Simulation summary

rutile SnO₂ | r2SCAN, averaged at 300 K | mean hole mass: 1.59 mₑ
Li2PbO2 [Fdd2] | PBE, averaged at 300 K | mean hole mass: 1.892 mₑ